Computed values

H2SO4 (space group C2/c) / r2SCAN+D3(BJ) / lowest zone-centre optic mode frequency (negative when imaginary) 55.01 cm^-1
ordered HgS0.5Te0.5 (space group P3m1) / optB88-vdW / cell volume per atom 32.2 Å³ per atom
FePtCu2 (space group P4mm), same cell size and shape as FeNiCu2 / PBEsol / lowest zone-centre optic mode frequency (negative when imaginary) 123.1 cm^-1
SrAu2GaSn (space group Imm2) / PBEsol / cell volume per atom 22.5 Å³ per atom
MoTeS4 (space group P2/m), ε_biax = +3% in the (100) plane / r2SCAN+rVV10 / lowest zone-centre optic mode frequency (negative when imaginary) 77.03 cm^-1
MgLaPd2Si (space group I-4m2), on the lattice of MgLaPd2Ga / MS2 / electronic density of states near the Fermi level (within about 0.2 eV) 0.716 states/eV per atom
Au2SnSTe2 (space group P3m1) / SG4 / electronic density of states near the Fermi level (within about 0.2 eV) 0.505 states/eV per atom
VRuIrGa (space group F-43m) / MACE-MPA-0 (machine-learned potential) / Hill-averaged shear modulus G_H 78.40 GPa / E_Hill 212.3 GPa / stiffness matrix element C11 287.1 GPa / stiffness matrix element C12 220.8 GPa / stiffness matrix element C44 137.8 GPa / ν_H 0.354
Ta2V2WRu (space group P4mm) / PET-OMat-S (machine-learned potential) / frequency of the highest optical mode at Γ in the computed cell 294.0 cm^-1 / formation energy referenced to the P4/mmm phases of Ta4WRu and V4WRu 23.09 meV/atom
BeZnGe2As4 (space group I-4), under +6.75% shear between [100] and [001] / PET-MAD-S 1.6+D3(BJ) (machine-learned potential) (remark: without LO-TO splitting) / ω_max(Γ) 535 cm^-1
Cd3Sn (space group Pm-3m) / HISS (remark: without LO-TO splitting) / ω_max(Γ) 114 cm^-1
VBiO5 (space group C2/c), ε_biax = -0.75% in the (001) plane / r2SCAN50+SOC / computed lowest direct bandgap 5.392 eV